Q: What does r2SCAN meta-GGA give for Cr4AlB5 (Cmcm)?
A: The largest atomic moment is 1.45 μB, the magnetisation is 0.00 T, the size of the spin polarisation at Fermi level is 0.00 % and the lead of parallel spins over the best other order is -10 meV per magnetic atom.

Q: What does r2SCAN meta-GGA give for NaCu3O4 (Pmmm) (remark: the magnetic order is undecided)?
A: The largest atomic moment is 0.42 μB, the magnetisation is 0.00 T, the size of the spin polarisation at Fermi level is 0.00 % and the lead of parallel spins over the best other order is -3 meV per magnetic atom.

Task: estimate the r²SCAN+rVV10 result for LiMgMnIn14As16 (Fmm2).
Answer: largest atomic moment 4.00 μB, magnetisation 0.05 T, size of the spin polarisation at Fermi level 62 % and lead of parallel spins over the best other order 45 meV per magnetic atom

Task: estimate the r2SCAN meta-GGA result for Mn8Si (Fmm2).
Answer: largest atomic moment 3.62 μB, magnetisation 0.51 T and size of the spin polarisation at Fermi level 1 %

Q: What does r2SCAN meta-GGA give for K3SrCaY3Mn4O16 (P-1) (remark: the magnetic order is undecided)?
A: The largest atomic moment is 2.40 μB, the magnetisation is 0.40 T and the lead of parallel spins over the best other order is 0.0 meV per magnetic atom.

Task: estimate the HSE06+D3 result for Mn15IrO48Cl16 (Pm).
Answer: largest atomic moment 0.45 μB and magnetisation 0.02 T

Q: What does r²SCAN+U+rVV10 give for Cu9O10 (P-1)?
A: The largest atomic moment is 0.63 μB, the magnetisation is 0.00 T and the lead of parallel spins over the best other order is -47 meV per magnetic atom.

Q: What does r2SCAN meta-GGA give for Mn2Ti3SnO12 (P-42_1m)?
A: The largest atomic moment is 2.50 μB, the magnetisation is 0.00 T and the lead of parallel spins over the best other order is -3 meV per magnetic atom.

Q: What does r2SCAN meta-GGA give for La5Tl3 (I4/mcm)?
A: The largest atomic moment is 0.25 μB, the magnetisation is 0.05 T and the size of the spin polarisation at Fermi level is 37 %.

Q: What does r²SCAN+U give for Ba24Co7O36(CO4) (P-4m2)?
A: The largest atomic moment is 2.95 μB, the magnetisation is 0.05 T and the lead of parallel spins over the best other order is -1 meV per magnetic atom.

Task: estimate the r²SCAN+rVV10 result for Ba5Sb2P (C2/c) (remark: the magnetic order is undecided).
Answer: largest atomic moment 0.08 μB, magnetisation 0.03 T and size of the spin polarisation at Fermi level 58 %

Q: What does r²SCAN+U give for Cu2NiMn3O8 (C2/m)?
A: The largest atomic moment is 2.79 μB, the magnetisation is 0.49 T and the lead of parallel spins over the best other order is -16 meV per magnetic atom.
In the lab, CuNi0.5Mn1.5O4 (alloy, spinel) shows a saturation moment per atom of 0.45 μB (4.2 K).

Task: estimate the r²SCAN+U result for La7Ni8ScO16(O2)8 (P1).
Answer: largest atomic moment 0.95 μB

Task: estimate the r2SCAN meta-GGA result for YZrSb (I4/mmm) (remark: the magnetic order is undecided).
Answer: largest atomic moment 0.10 μB, magnetisation 0.06 T, size of the spin polarisation at Fermi level 26 % and lead of parallel spins over the best other order 0.0 meV per magnetic atom

Q: What does r2SCAN meta-GGA give for AgSb2O6 (C2/c)?
A: The largest atomic moment is 0.48 μB, the magnetisation is 0.00 T and the lead of parallel spins over the best other order is -21 meV per magnetic atom.

Task: estimate the r2SCAN meta-GGA result for Mo3Se3I (R-3) (remark: the magnetic order is undecided).
Answer: largest atomic moment 0.16 μB, magnetisation 0.07 T, size of the spin polarisation at Fermi level 3 % and lead of parallel spins over the best other order 0.0 meV per magnetic atom